Compound, Space group, Case, Theory, Remark, Result
orthorhombic iridium monosilicide, #62, "beryllium impurity atoms dissolved, element-rich limits at μi = μi(pure element) or where a vacancy formation energy reaches zero, other compounds neglected", RPBE on r²SCAN geometries, the same calculation in r2SCAN missed its lab check, "equilibrium activation energy for diffusion by the Si vacancy mechanism, relative to its most stable site (Ir-rich limit) 2.54 eV; equilibrium activation energy Q for diffusion via Si vacancies in the Si-rich limit, measured from its lowest-energy site 5.38 eV"
hexagonal tantalum disilicide, #180, "rhodium impurity atoms dissolved, element-rich limits at μi = μi(pure element) or where a vacancy formation energy reaches zero, other compounds neglected", optB86b-vdW on r²SCAN geometries, the same calculation in r2SCAN missed its lab check, "equilibrium activation energy for diffusion by the Si vacancy mechanism, relative to its most stable site (Ta-rich limit) 1.90 eV; equilibrium activation energy Q for diffusion via Si vacancies in the Si-rich limit, measured from its lowest-energy site 3.62 eV"
NbSi2, P6222, "dissolved Pt, rich limits set by the pure elements or spontaneous vacancies, ignoring other compounds", r2SCAN, this method missed its lab check, "equilibrium activation energy for diffusion by the Si vacancy mechanism, relative to its most stable site (Nb-rich limit) 2.19 eV; equilibrium activation energy Q for diffusion via Si vacancies in the Si-rich limit, measured from its lowest-energy site 3.53 eV"
orthorhombic rhodium silicide, #62, "cadmium impurity atoms dissolved, element-rich limits at μi = μi(pure element) or where a vacancy formation energy reaches zero, other compounds neglected", r2SCAN, this method missed its lab check, "equilibrium activation energy for diffusion by the Si vacancy mechanism, relative to its most stable site (Rh-rich limit) 2.04 eV; equilibrium activation energy Q for diffusion via Si vacancies in the Si-rich limit, measured from its lowest-energy site 5.26 eV"